Relaxed structures from a DFT study of Ni(tmeda)Cl2 adsorbed on Al/Ni-terminated NiAl(110) precovered with 11.0 H per nm²

They can include metastable forms and reference structures, such as a clean host or a free molecule. Learned potentials proposed many of the starting structures, and made any amorphous part.

A slab (Al56C6Cl2H34N2Ni57, net moment 0.9 μB), relaxed in rev-vdW-DF2 with the first 56 atoms held:
157
Lattice="14.112 0 0 -4.704 11.6418 0 0 0 25" pbc="T T F"
Ni 0 0 6
Ni 7.056 0 6
Al 4.704 0.832 6
Al 11.76 0.832 6
Ni 2.352 1.663 6
Ni 9.408 1.663 6
Al 0 2.495 6
Al 7.056 2.495 6
Ni 4.704 3.326 6
Ni 11.76 3.326 6
Al 2.352 4.158 6
Al 9.408 4.158 6
Ni 0 4.989 6
Ni 7.056 4.989 6
Al -2.352 5.821 6
Al 4.704 5.821 6
Ni 2.352 6.652 6
Ni 9.408 6.652 6
Al 0 7.484 6
Al 7.056 7.484 6
Ni -2.352 8.316 6
Ni 4.704 8.316 6
Al 2.352 9.147 6
Al 9.408 9.147 6
Ni 0 9.979 6
Ni 7.056 9.979 6
Al -2.352 10.81 6
Al 4.704 10.81 6
Ni 3.528 0 8.037
Ni 10.584 0 8.037
Al 1.176 0.832 8.037
Al 8.232 0.832 8.037
Ni 5.88 1.663 8.037
Ni 12.936 1.663 8.037
Al 3.528 2.495 8.037
Al 10.584 2.495 8.037
Ni 1.176 3.326 8.037
Ni 8.232 3.326 8.037
Al -1.176 4.158 8.037
Al 5.88 4.158 8.037
Ni 3.528 4.989 8.037
Ni 10.584 4.989 8.037
Al 1.176 5.821 8.037
Al 8.232 5.821 8.037
Ni -1.176 6.652 8.037
Ni 5.88 6.652 8.037
Al 3.528 7.484 8.037
Al 10.584 7.484 8.037
Ni 1.176 8.316 8.037
Ni 8.232 8.316 8.037
Al -1.176 9.147 8.037
Al 5.88 9.147 8.037
Ni -3.528 9.979 8.037
Ni 3.528 9.979 8.037
Al 1.176 10.81 8.037
Al 8.232 10.81 8.037
Ni 9.42 1.719 10.033
Al 0 2.482 10.024
Al 7.07 2.481 10.024
Al 2.357 4.149 10.043
Al 7.059 7.472 10.02
Al 2.37 9.118 10.029
Al 9.423 9.142 10.014
Al -2.36 10.798 10.037
Al 4.709 0.803 10.116
Al 11.733 0.799 10.079
Ni 2.352 1.658 10.097
Ni 4.709 3.263 10.122
Ni 11.789 3.291 10.079
Al 9.452 4.191 10.059
Ni 7.079 4.977 10.087
Al 4.705 5.793 10.054
Al 11.762 5.796 10.096
Ni 9.402 6.685 10.058
Al 0.014 7.459 10.075
Ni -2.349 8.293 10.072
Ni 7.087 9.939 10.058
Ni 0.017 9.974 10.123
Al 4.747 10.809 10.057
Ni 2.375 11.613 10.094
Ni 9.367 11.624 10.08
Ni 0.029 4.996 10.193
Ni 4.699 8.264 10.167
Ni 2.362 6.623 10.272
Al 8.332 0.824 12.036
Ni 1.177 3.281 12.02
Ni 8.256 3.357 12.017
Ni 3.565 4.872 12.045
Ni 8.241 8.344 12.033
Ni 3.55 9.959 11.999
Al 1.108 0.807 12.063
Ni 12.929 1.638 12.1
Al 10.599 2.461 12.081
Al -1.17 4.101 12.103
Al 5.913 4.134 12.086
Al 8.271 5.827 12.08
Ni 5.96 6.629 12.056
Al 10.559 7.444 12.083
Ni 1.224 8.388 12.06
Al -1.174 9.118 12.076
Al 5.92 9.135 12.088
Ni -3.595 9.962 12.055
Al 8.204 10.783 12.101
Al 1.158 10.879 12.143
Ni 6.113 1.688 12.156
Al 3.576 2.36 12.157
Ni -1.237 6.68 12.225
Ni -1.388 11.542 12.184
Al 3.577 7.442 12.349
Ni 10.574 0.021 12.449
Ni 10.533 4.946 12.384
Al 1.21 5.792 12.379
H 2.571 3.754 12.949
H 4.935 5.514 12.939
H 0.191 7.372 12.9
H -0.119 2.646 13
H 7.264 7.265 12.983
H 9.566 8.89 12.994
H 2.196 9.483 12.969
H 12.088 0.474 13.121
H 6.967 2.841 13.052
H 9.595 3.679 13.072
H -2.046 5.3 13.123
H -2.238 10.371 13.059
H 4.919 10.353 13.057
H -2.01 7.668 13.216
H 6.055 0.577 13.334
H 3.351 1.019 13.35
H 9.763 1.064 13.335
H 9.802 6.04 13.303
Cl 1.206 5.592 14.748
Cl 3.809 7.511 14.693
H 2.046 10.741 15.064
H -1.202 7.155 15.228
H 3.698 10.128 15.332
H -0.896 8.892 15.44
Ni 1.763 7.604 15.718
C 2.783 10.469 15.83
C -1.093 7.952 15.973
H 3.007 11.362 16.446
H -2.035 8.051 16.549
H 0.38 10.325 16.496
N 2.24 9.384 16.675
H -0.446 5.564 16.799
N 0.034 7.618 16.87
H 4.172 8.741 17.211
C 0.975 9.848 17.289
C -0.266 6.341 17.55
C 3.245 9.05 17.708
C 0.224 8.678 17.888
H 1.173 10.619 18.061
H 0.592 6.044 18.168
H -1.163 6.446 18.19
H 2.897 8.219 18.334
H -0.752 9.01 18.292
H 3.449 9.931 18.348
H 0.792 8.245 18.723

A slab (Al56C6Cl2H34N2Ni57, net moment 1 μB), relaxed in rev-vdW-DF2 with the first 56 atoms held:
157
Lattice="14.112 0 0 -4.704 11.6418 0 0 0 25" pbc="T T F"
Ni 0 0 6
Ni 7.056 0 6
Al 4.704 0.832 6
Al 11.76 0.832 6
Ni 2.352 1.663 6
Ni 9.408 1.663 6
Al 0 2.495 6
Al 7.056 2.495 6
Ni 4.704 3.326 6
Ni 11.76 3.326 6
Al 2.352 4.158 6
Al 9.408 4.158 6
Ni 0 4.989 6
Ni 7.056 4.989 6
Al -2.352 5.821 6
Al 4.704 5.821 6
Ni 2.352 6.652 6
Ni 9.408 6.652 6
Al 0 7.484 6
Al 7.056 7.484 6
Ni -2.352 8.316 6
Ni 4.704 8.316 6
Al 2.352 9.147 6
Al 9.408 9.147 6
Ni 0 9.979 6
Ni 7.056 9.979 6
Al -2.352 10.81 6
Al 4.704 10.81 6
Ni 3.528 0 8.037
Ni 10.584 0 8.037
Al 1.176 0.832 8.037
Al 8.232 0.832 8.037
Ni 5.88 1.663 8.037
Ni 12.936 1.663 8.037
Al 3.528 2.495 8.037
Al 10.584 2.495 8.037
Ni 1.176 3.326 8.037
Ni 8.232 3.326 8.037
Al -1.176 4.158 8.037
Al 5.88 4.158 8.037
Ni 3.528 4.989 8.037
Ni 10.584 4.989 8.037
Al 1.176 5.821 8.037
Al 8.232 5.821 8.037
Ni -1.176 6.652 8.037
Ni 5.88 6.652 8.037
Al 3.528 7.484 8.037
Al 10.584 7.484 8.037
Ni 1.176 8.316 8.037
Ni 8.232 8.316 8.037
Al -1.176 9.147 8.037
Al 5.88 9.147 8.037
Ni -3.528 9.979 8.037
Ni 3.528 9.979 8.037
Al 1.176 10.81 8.037
Al 8.232 10.81 8.037
Ni 9.392 1.698 10.009
Al -0.025 2.506 10.031
Al 7.043 2.482 10.018
Al 0.053 7.499 10.017
Al 7.079 7.468 10.024
Al 2.388 9.119 10.023
Al 9.436 9.135 10.028
Al -2.359 10.812 10.04
Al 4.695 0.829 10.118
Al 11.732 0.795 10.072
Ni 2.326 1.671 10.098
Ni 4.67 3.283 10.113
Ni 11.762 3.296 10.117
Al 2.318 4.161 10.053
Al 9.433 4.18 10.071
Ni 7.067 4.979 10.083
Al 4.696 5.797 10.057
Al 11.757 5.796 10.108
Ni 9.423 6.682 10.077
Ni -2.348 8.297 10.085
Ni 7.101 9.935 10.06
Ni 0.045 10.018 10.063
Al 4.755 10.799 10.06
Ni 2.373 11.613 10.073
Ni 9.372 11.621 10.075
Ni -0.011 5.034 10.243
Ni 4.723 8.262 10.168
Ni 2.37 6.626 10.294
Al 8.306 0.798 12.023
Ni 1.099 3.296 12.047
Ni 8.19 3.317 12.008
Ni -1.064 6.847 12.035
Ni 8.301 8.315 12.047
Al -1.127 9.218 12.018
Ni 3.544 9.945 11.995
Al 1.094 0.804 12.069
Ni 12.933 1.635 12.061
Al 10.548 2.381 12.062
Al 5.873 4.138 12.075
Ni 3.515 4.877 12.051
Al 8.268 5.798 12.086
Ni 5.978 6.631 12.051
Al 10.649 7.325 12.15
Ni 1.23 8.416 12.056
Al 5.952 9.12 12.091
Ni -3.554 9.916 12.08
Al 8.227 10.767 12.107
Al 1.165 10.892 12.123
Ni 6.083 1.684 12.155
Al 3.531 2.402 12.158
Al -1.269 4.212 12.188
Ni -1.388 11.611 12.193
Al 3.589 7.44 12.346
Ni 10.392 4.729 12.445
Al 1.177 5.833 12.418
Ni 5.868 11.625 12.456
H 4.912 5.537 12.917
H -0.232 2.733 12.999
H 2.501 3.8 12.963
H 7.287 7.247 12.985
H 0.077 7.655 12.959
H 9.666 8.781 13.006
H 2.191 9.497 12.976
H 12.089 0.478 13.094
H 6.906 2.847 13.056
H 9.414 3.532 13.124
H 4.934 10.318 13.059
H -2.201 10.391 13.063
H 6.052 0.575 13.333
H 9.748 1.026 13.329
H 9.803 5.933 13.317
H -2.06 7.091 13.259
H 3.336 1.072 13.369
H 11.627 4.481 13.456
Cl 3.803 7.513 14.677
Cl 1.093 5.752 14.759
H -1.304 7.962 14.959
H 2.378 10.938 15.045
H -0.65 9.59 15.255
H 3.942 10.135 15.332
Ni 1.723 7.82 15.617
C -1.059 8.693 15.738
C 3.062 10.569 15.82
H -1.984 8.966 16.283
H -0.939 6.182 16.427
H 0.672 10.733 16.486
H 3.375 11.417 16.459
N 2.383 9.535 16.629
N -0.068 8.092 16.657
C -0.654 6.864 17.235
H 4.213 8.643 17.171
C 1.177 10.126 17.252
C 3.326 9.056 17.664
H -1.548 7.112 17.838
C 0.256 9.034 17.753
H 0.09 6.366 17.871
H 1.456 10.808 18.079
H -0.669 9.473 18.174
H 2.867 8.264 18.268
H 3.63 9.891 18.325
H 0.741 8.458 18.555

A slab (Al56C6Cl2H34N2Ni57, net moment 0.9 μB), relaxed in rev-vdW-DF2 with the first 56 atoms held:
157
Lattice="14.112 0 0 -4.704 11.6418 0 0 0 25" pbc="T T F"
Ni 0 0 6
Ni 7.056 0 6
Al 4.704 0.832 6
Al 11.76 0.832 6
Ni 2.352 1.663 6
Ni 9.408 1.663 6
Al 0 2.495 6
Al 7.056 2.495 6
Ni 4.704 3.326 6
Ni 11.76 3.326 6
Al 2.352 4.158 6
Al 9.408 4.158 6
Ni 0 4.989 6
Ni 7.056 4.989 6
Al -2.352 5.821 6
Al 4.704 5.821 6
Ni 2.352 6.652 6
Ni 9.408 6.652 6
Al 0 7.484 6
Al 7.056 7.484 6
Ni -2.352 8.316 6
Ni 4.704 8.316 6
Al 2.352 9.147 6
Al 9.408 9.147 6
Ni 0 9.979 6
Ni 7.056 9.979 6
Al -2.352 10.81 6
Al 4.704 10.81 6
Ni 3.528 0 8.037
Ni 10.584 0 8.037
Al 1.176 0.832 8.037
Al 8.232 0.832 8.037
Ni 5.88 1.663 8.037
Ni 12.936 1.663 8.037
Al 3.528 2.495 8.037
Al 10.584 2.495 8.037
Ni 1.176 3.326 8.037
Ni 8.232 3.326 8.037
Al -1.176 4.158 8.037
Al 5.88 4.158 8.037
Ni 3.528 4.989 8.037
Ni 10.584 4.989 8.037
Al 1.176 5.821 8.037
Al 8.232 5.821 8.037
Ni -1.176 6.652 8.037
Ni 5.88 6.652 8.037
Al 3.528 7.484 8.037
Al 10.584 7.484 8.037
Ni 1.176 8.316 8.037
Ni 8.232 8.316 8.037
Al -1.176 9.147 8.037
Al 5.88 9.147 8.037
Ni -3.528 9.979 8.037
Ni 3.528 9.979 8.037
Al 1.176 10.81 8.037
Al 8.232 10.81 8.037
Al 11.759 0.835 10.039
Al -0.004 2.493 10.017
Al 2.315 4.134 9.983
Al 9.432 4.151 10.02
Ni 9.431 6.653 10.048
Al 7.063 7.499 10.032
Al 2.365 9.138 10.033
Al 9.403 9.145 10.015
Al -2.363 10.797 10.023
Al 4.71 10.781 10.024
Al 4.711 0.852 10.119
Ni 2.358 1.647 10.099
Ni 9.412 1.646 10.058
Al 7.034 2.504 10.097
Ni 4.672 3.341 10.147
Ni 11.793 3.336 10.076
Ni 7.073 4.982 10.108
Al -2.329 5.819 10.067
Al 4.704 5.813 10.132
Al -0.002 7.491 10.083
Ni -2.352 8.314 10.062
Ni 0.028 10.024 10.143
Ni 7.05 9.989 10.083
Ni 2.355 11.633 10.084
Ni 9.384 11.634 10.06
Ni 0.04 5.024 10.184
Ni 2.317 6.649 10.197
Ni 4.662 8.241 10.257
Al 8.301 0.841 12.049
Ni 1.13 3.295 12.027
Ni 3.326 4.823 11.984
Ni -3.626 9.996 12.044
Ni 3.534 9.995 12.021
Al 1.097 0.815 12.058
Ni 12.944 1.687 12.098
Al 10.628 2.468 12.069
Ni 8.346 3.344 12.054
Al -1.171 4.142 12.113
Ni 10.592 4.926 12.11
Al 8.34 5.824 12.069
Ni 6.173 6.726 12.142
Al 10.559 7.481 12.064
Ni 1.265 8.399 12.068
Ni 8.307 8.356 12.103
Al -1.175 9.135 12.066
Al 5.912 9.161 12.118
Al 8.205 10.831 12.099
Ni -1.413 11.545 12.149
Ni 5.879 11.611 12.098
Al 3.62 2.357 12.189
Al 5.824 4.271 12.186
Al 1.146 10.942 12.157
Ni -1.309 6.696 12.26
Ni 6.147 1.865 12.448
Al 1.135 5.826 12.429
Al 3.608 7.33 12.397
H 0.137 7.431 12.853
H 11.846 0.711 12.996
H 0.171 2.277 13.014
H 2.514 3.691 12.956
H 9.239 4.415 13.05
H 9.608 8.911 13.036
H 2.156 9.53 12.986
H -2.271 10.385 13.03
H 4.525 11.048 12.996
H 7.632 2.286 13.149
H -2.166 5.369 13.074
H 6.986 7.872 13.077
H 3.636 5.648 13.226
H -2.055 7.705 13.239
H 3.28 0.99 13.336
H 6.138 5.624 13.329
H 5.969 0.57 13.404
H 5.283 2.817 13.387
Cl 3.895 7.717 14.726
Cl 1.185 5.783 14.8
H 2.258 10.981 15.043
H -1.154 7.505 15.194
H -0.771 9.232 15.371
H 3.876 10.311 15.367
Ni 1.823 7.842 15.71
C 2.96 10.689 15.833
C -1.02 8.314 15.921
H 0.534 10.635 16.434
H -1.966 8.469 16.477
H 3.196 11.577 16.451
N 2.354 9.63 16.666
H -0.497 5.916 16.805
N 0.075 7.948 16.845
C 1.095 10.148 17.247
H 4.244 8.915 17.251
C -0.294 6.699 17.543
C 3.318 9.26 17.725
C 0.288 9.017 17.847
H 1.304 10.922 18.012
H 0.538 6.376 18.182
H -1.196 6.858 18.166
H -0.681 9.392 18.228
H 2.924 8.443 18.342
H 3.54 10.133 18.37
H 0.824 8.576 18.7

A slab (Al56C6Cl2H34N2Ni57, net moment 1.1 μB), relaxed in rev-vdW-DF2 with the first 56 atoms held:
157
Lattice="14.112 0 0 -4.704 11.6418 0 0 0 25" pbc="T T F"
Ni 0 0 6
Ni 7.056 0 6
Al 4.704 0.832 6
Al 11.76 0.832 6
Ni 2.352 1.663 6
Ni 9.408 1.663 6
Al 0 2.495 6
Al 7.056 2.495 6
Ni 4.704 3.326 6
Ni 11.76 3.326 6
Al 2.352 4.158 6
Al 9.408 4.158 6
Ni 0 4.989 6
Ni 7.056 4.989 6
Al -2.352 5.821 6
Al 4.704 5.821 6
Ni 2.352 6.652 6
Ni 9.408 6.652 6
Al 0 7.484 6
Al 7.056 7.484 6
Ni -2.352 8.316 6
Ni 4.704 8.316 6
Al 2.352 9.147 6
Al 9.408 9.147 6
Ni 0 9.979 6
Ni 7.056 9.979 6
Al -2.352 10.81 6
Al 4.704 10.81 6
Ni 3.528 0 8.037
Ni 10.584 0 8.037
Al 1.176 0.832 8.037
Al 8.232 0.832 8.037
Ni 5.88 1.663 8.037
Ni 12.936 1.663 8.037
Al 3.528 2.495 8.037
Al 10.584 2.495 8.037
Ni 1.176 3.326 8.037
Ni 8.232 3.326 8.037
Al -1.176 4.158 8.037
Al 5.88 4.158 8.037
Ni 3.528 4.989 8.037
Ni 10.584 4.989 8.037
Al 1.176 5.821 8.037
Al 8.232 5.821 8.037
Ni -1.176 6.652 8.037
Ni 5.88 6.652 8.037
Al 3.528 7.484 8.037
Al 10.584 7.484 8.037
Ni 1.176 8.316 8.037
Ni 8.232 8.316 8.037
Al -1.176 9.147 8.037
Al 5.88 9.147 8.037
Ni -3.528 9.979 8.037
Ni 3.528 9.979 8.037
Al 1.176 10.81 8.037
Al 8.232 10.81 8.037
Al 4.697 0.828 10.032
Al 11.747 0.823 10.014
Al -0.02 2.495 10.022
Al 7.045 2.458 10.002
Al -2.329 5.815 10.008
Al 4.737 5.795 10.019
Al 4.702 10.795 10.033
Ni -0.003 0.006 10.073
Ni 2.338 1.66 10.146
Ni 4.701 3.3 10.093
Ni 11.696 3.292 10.121
Al 2.361 4.133 10.113
Al 9.409 4.155 10.064
Ni 0.03 5.009 10.096
Ni 7.124 5.014 10.133
Ni 2.38 6.596 10.119
Al 0.057 7.488 10.082
Al 7.104 7.495 10.06
Ni -2.297 8.29 10.073
Ni 4.712 8.282 10.093
Al 2.345 9.105 10.088
Al 9.438 9.141 10.099
Ni -0.015 9.995 10.065
Ni 7.074 9.987 10.071
Al -2.368 10.797 10.078
Ni 2.341 11.584 10.102
Ni 9.426 1.668 10.15
Ni 9.421 6.634 10.162
Ni 10.587 0.027 12.018
Ni 12.848 1.658 12.012
Ni 8.148 3.195 11.984
Al -1.235 4.145 12.031
Ni 10.661 5.081 12.033
Ni 5.932 6.633 12.03
Ni 3.555 0.075 12.064
Al 1.161 0.821 12.125
Al 8.226 0.765 12.114
Ni 5.874 1.604 12.065
Ni 0.953 3.237 12.147
Al 5.94 4.119 12.056
Ni 3.753 5.024 12.139
Ni -1.143 6.635 12.066
Al 3.563 7.445 12.095
Al 10.648 7.505 12.084
Al -1.137 9.132 12.087
Al 5.907 9.145 12.063
Ni 3.582 9.933 12.13
Al 1.191 10.765 12.113
Al 8.258 10.809 12.093
Al 3.486 2.561 12.162
Al 1.263 5.699 12.153
Ni 8.195 8.364 12.264
Al 10.539 2.504 12.418
Al 8.284 5.762 12.374
Ni 1.174 8.296 12.406
Ni -3.474 10.054 12.377
H 9.446 4.09 12.662
H 4.862 0.609 13.019
H 11.932 0.567 12.967
H 0.062 2.114 13.029
H 6.844 2.674 13.004
H -2.154 5.626 13.025
H 7.176 7.208 12.992
H -1.952 10.501 13.047
H 4.921 10.584 12.992
H 4.628 6.163 13.05
H 0.251 6.974 13.07
H 2.729 8.745 13.102
H 9.762 8.728 13.072
H 3.713 3.925 13.324
H 1.046 4.336 13.315
H 0.438 9.386 13.311
H 7.533 9.423 13.266
H -4.238 11.092 13.33
Cl 8.277 5.359 14.732
Cl 10.399 2.621 14.772
H -0.659 4.829 14.794
H -1.095 3.129 15.145
H -2.755 7.669 15.249
H 9.585 7.818 15.178
C -0.812 4.09 15.59
Ni 10.358 4.846 15.587
C 10.447 7.778 15.855
H 0.14 3.969 16.145
H -1.148 6.494 16.175
H 10.504 8.727 16.425
N 12.227 4.561 16.485
N 10.288 6.627 16.767
H 8.197 6.899 16.851
C -1.497 5.885 17.022
H 11.815 2.601 17.129
C 9.043 6.801 17.541
C 12.054 3.574 17.573
H -0.65 5.787 17.73
C 11.433 6.546 17.699
H -2.4 7.552 18.066
H -1.127 3.488 18.168
H 11.227 3.863 18.233
H 8.879 5.921 18.177
H 9.104 7.705 18.176
H 11.117 5.958 18.573

A slab (Al56C6Cl2H34N2Ni57, net moment 0.9 μB), relaxed in rev-vdW-DF2 with the first 56 atoms held:
157
Lattice="14.112 0 0 -4.704 11.6418 0 0 0 25" pbc="T T F"
Ni 0 0 6
Ni 7.056 0 6
Al 4.704 0.832 6
Al 11.76 0.832 6
Ni 2.352 1.663 6
Ni 9.408 1.663 6
Al 0 2.495 6
Al 7.056 2.495 6
Ni 4.704 3.326 6
Ni 11.76 3.326 6
Al 2.352 4.158 6
Al 9.408 4.158 6
Ni 0 4.989 6
Ni 7.056 4.989 6
Al -2.352 5.821 6
Al 4.704 5.821 6
Ni 2.352 6.652 6
Ni 9.408 6.652 6
Al 0 7.484 6
Al 7.056 7.484 6
Ni -2.352 8.316 6
Ni 4.704 8.316 6
Al 2.352 9.147 6
Al 9.408 9.147 6
Ni 0 9.979 6
Ni 7.056 9.979 6
Al -2.352 10.81 6
Al 4.704 10.81 6
Ni 3.528 0 8.037
Ni 10.584 0 8.037
Al 1.176 0.832 8.037
Al 8.232 0.832 8.037
Ni 5.88 1.663 8.037
Ni 12.936 1.663 8.037
Al 3.528 2.495 8.037
Al 10.584 2.495 8.037
Ni 1.176 3.326 8.037
Ni 8.232 3.326 8.037
Al -1.176 4.158 8.037
Al 5.88 4.158 8.037
Ni 3.528 4.989 8.037
Ni 10.584 4.989 8.037
Al 1.176 5.821 8.037
Al 8.232 5.821 8.037
Ni -1.176 6.652 8.037
Ni 5.88 6.652 8.037
Al 3.528 7.484 8.037
Al 10.584 7.484 8.037
Ni 1.176 8.316 8.037
Ni 8.232 8.316 8.037
Al -1.176 9.147 8.037
Al 5.88 9.147 8.037
Ni -3.528 9.979 8.037
Ni 3.528 9.979 8.037
Al 1.176 10.81 8.037
Al 8.232 10.81 8.037
Al 11.775 0.817 10.033
Al 0.019 2.473 10.033
Al 7.081 2.482 10.031
Al 7.044 7.476 10.028
Al 2.343 9.151 10.034
Al 9.391 9.162 10.013
Al -2.387 10.807 10.017
Al 4.706 10.779 10.021
Al 4.707 0.813 10.107
Ni 2.335 1.657 10.142
Ni 9.436 1.677 10.059
Ni 4.731 3.274 10.123
Ni 11.796 3.327 10.064
Al 2.406 4.157 10.07
Al 9.444 4.184 10.067
Ni 0.043 4.968 10.08
Ni 7.068 4.965 10.098
Al -2.34 5.819 10.108
Al 4.696 5.783 10.088
Ni 2.334 6.677 10.065
Ni 9.41 6.677 10.055
Al -0.019 7.472 10.076
Ni -2.363 8.307 10.061
Ni 4.682 8.265 10.102
Ni 2.353 11.622 10.094
Ni -0.016 9.978 10.152
Ni 7.076 9.996 10.173
Ni 14.097 0.013 10.269
Al 8.293 0.804 12.038
Ni 12.906 1.69 12.047
Al 10.613 2.487 12.039
Ni 1.205 3.324 12.016
Al -1.142 4.156 12.048
Ni 8.229 8.312 11.994
Ni -3.59 9.946 11.998
Ni 5.844 11.618 12.024
Al 3.603 2.382 12.145
Ni 8.295 3.307 12.089
Al 5.917 4.128 12.099
Al 1.218 5.812 12.076
Al 8.276 5.815 12.074
Ni 5.932 6.621 12.124
Al 3.541 7.449 12.115
Al 10.598 7.449 12.092
Ni 1.196 8.39 12.063
Al -1.197 9.111 12.118
Al 5.869 9.107 12.106
Ni 3.524 9.932 12.068
Ni -1.379 11.54 12.077
Ni 6.105 1.706 12.151
Al 1.136 10.882 12.159
Al 1.105 0.828 12.417
Ni 3.531 4.984 12.404
Ni 10.56 4.98 12.395
Ni -1.149 6.686 12.382
Al 8.188 10.792 12.369
H 11.569 1.085 12.934
H -0.167 2.759 12.926
H 9.595 8.852 12.937
H 0.381 7.15 13.041
H 7.272 7.255 12.988
H 2.503 8.935 13.02
H -2.259 10.421 12.992
H 4.521 11.007 12.984
H 6.971 2.847 13.074
H 2.591 3.655 13.05
H 9.666 3.667 13.111
H 5.08 5.435 13.1
H -1.994 5.324 13.154
H 6.055 0.596 13.33
H 3.428 0.976 13.254
H 2.789 6.063 13.313
H 9.82 6.06 13.31
H -1.9 7.74 13.32
Cl 7.941 10.631 14.701
Cl 1.134 0.879 14.78
H -0.676 4.193 14.95
H 10.16 0.65 14.965
H 10.447 2.388 15.215
H 0.956 3.551 15.278
Ni 13.123 1.045 15.626
C 10.232 1.439 15.723
C 0.031 3.915 15.741
H 9.265 1.527 16.257
H 11.707 3.795 16.284
H 0.25 4.811 16.354
N -0.561 2.849 16.575
H 6.105 10.693 16.595
N 11.319 1.099 16.669
C 12.257 3.326 17.114
H 1.338 2.214 17.223
C 6.268 11.473 17.346
C 11.469 2.167 17.686
C 0.387 2.53 17.666
H 12.416 4.106 17.886
H 5.348 11.598 17.948
H 10.478 2.509 18.041
H 7.096 11.168 18
H 0.005 1.708 18.284
H 0.556 3.42 18.302
H 11.994 1.735 18.55

A slab (Al56C6Cl2H34N2Ni57, net moment 1.2 μB), relaxed in rev-vdW-DF2 with the first 56 atoms held:
157
Lattice="14.112 0 0 -4.704 11.6418 0 0 0 25" pbc="T T F"
Ni 0 0 6
Ni 7.056 0 6
Al 4.704 0.832 6
Al 11.76 0.832 6
Ni 2.352 1.663 6
Ni 9.408 1.663 6
Al 0 2.495 6
Al 7.056 2.495 6
Ni 4.704 3.326 6
Ni 11.76 3.326 6
Al 2.352 4.158 6
Al 9.408 4.158 6
Ni 0 4.989 6
Ni 7.056 4.989 6
Al -2.352 5.821 6
Al 4.704 5.821 6
Ni 2.352 6.652 6
Ni 9.408 6.652 6
Al 0 7.484 6
Al 7.056 7.484 6
Ni -2.352 8.316 6
Ni 4.704 8.316 6
Al 2.352 9.147 6
Al 9.408 9.147 6
Ni 0 9.979 6
Ni 7.056 9.979 6
Al -2.352 10.81 6
Al 4.704 10.81 6
Ni 3.528 0 8.037
Ni 10.584 0 8.037
Al 1.176 0.832 8.037
Al 8.232 0.832 8.037
Ni 5.88 1.663 8.037
Ni 12.936 1.663 8.037
Al 3.528 2.495 8.037
Al 10.584 2.495 8.037
Ni 1.176 3.326 8.037
Ni 8.232 3.326 8.037
Al -1.176 4.158 8.037
Al 5.88 4.158 8.037
Ni 3.528 4.989 8.037
Ni 10.584 4.989 8.037
Al 1.176 5.821 8.037
Al 8.232 5.821 8.037
Ni -1.176 6.652 8.037
Ni 5.88 6.652 8.037
Al 3.528 7.484 8.037
Al 10.584 7.484 8.037
Ni 1.176 8.316 8.037
Ni 8.232 8.316 8.037
Al -1.176 9.147 8.037
Al 5.88 9.147 8.037
Ni -3.528 9.979 8.037
Ni 3.528 9.979 8.037
Al 1.176 10.81 8.037
Al 8.232 10.81 8.037
Ni 4.711 3.34 10.044
Al 2.349 4.153 10.036
Al 4.673 5.824 10.004
Al 11.748 5.797 10.006
Al 0.014 7.459 10.048
Al 7.042 7.478 10.017
Al -2.323 10.793 10.025
Al 4.749 10.806 9.985
Al 4.757 0.843 10.078
Al 11.819 0.835 10.077
Ni 2.371 1.633 10.094
Ni 9.45 1.635 10.082
Al -0.009 2.458 10.074
Al 7.073 2.482 10.112
Ni 11.733 3.331 10.061
Al 9.385 4.137 10.076
Ni 7.047 4.977 10.062
Ni 9.391 6.64 10.147
Ni -2.362 8.278 10.072
Ni 4.653 8.29 10.13
Al 2.345 9.114 10.1
Al 9.414 9.119 10.111
Ni 0.039 9.997 10.068
Ni 7.09 9.997 10.089
Ni -4.673 11.584 10.122
Ni 2.398 11.633 10.078
Ni 0.028 4.96 10.175
Ni 2.313 6.644 10.296
Ni 3.559 4.996 11.983
Ni -1.26 6.584 11.993
Ni 5.826 6.625 11.971
Al -1.133 9.107 11.998
Al 5.85 9.135 12.046
Ni 3.644 10.086 11.953
Ni 5.914 11.631 12.044
Al 1.219 0.79 12.093
Al 8.28 0.843 12.079
Al 3.576 2.483 12.072
Al 10.612 2.476 12.089
Ni 1.226 3.257 12.069
Al -1.177 4.099 12.1
Al 5.889 4.114 12.088
Ni 10.598 5.053 12.059
Al 8.209 5.785 12.12
Al 10.528 7.546 12.149
Ni -3.325 10.013 12.137
Al 1.266 10.732 12.111
Ni -1.102 11.602 12.077
Ni 8.007 8.212 12.156
Ni 1.13 8.314 12.206
Al 8.319 10.683 12.159
Al 3.507 7.529 12.338
Ni 5.849 1.631 12.383
Ni 12.925 1.635 12.385
Ni 8.243 3.367 12.386
Al 1.159 5.766 12.377
H 2.579 3.904 12.933
H 4.897 5.513 12.929
H -0.304 7.618 12.884
H 9.783 3.84 13.035
H -2.198 5.586 13.014
H 7.119 7.074 13.023
H 4.918 10.593 12.982
H 4.97 0.3 13.102
H 12.003 0.328 13.053
H 7.391 2.019 13.149
H 0.368 2.099 13.074
H -2.432 11.147 13.057
H 5.09 2.692 13.304
H 12.208 2.732 13.302
H 7.487 4.418 13.324
H -3.42 8.913 13.313
H 7.976 9.32 13.323
H 1.296 8.998 13.672
Cl 3.845 7.696 14.63
Cl 1.103 5.843 14.698
H -1.578 7.965 14.701
H 2.354 11.295 14.766
H -1.139 9.685 14.906
Ni 1.544 8.159 15.148
H 3.848 10.403 15.158
C -1.397 8.758 15.438
C 2.948 10.864 15.582
H 0.429 10.957 15.888
H -2.326 8.926 16.017
H 7.943 0.036 16.276
H -0.972 6.343 16.287
N -0.292 8.343 16.321
N 2.153 9.842 16.284
C 0.893 10.458 16.754
C -0.701 7.108 17.022
H 3.915 8.967 17.029
C -0.029 9.403 17.323
C 2.956 9.328 17.416
H 1.1 11.236 17.516
H 0.133 6.729 17.628
H -1.57 7.308 17.678
H -0.979 9.862 17.657
H 2.45 8.488 17.908
H 0.428 8.934 18.206
H 3.139 10.13 18.157
